Computed values

According to PET-OMAD-S+D3(BJ) (machine-learned potential), ordered Hf₀.₅Zr₀.₅Br₄ (P2) has an energy of formation of -1.65 eV/atom.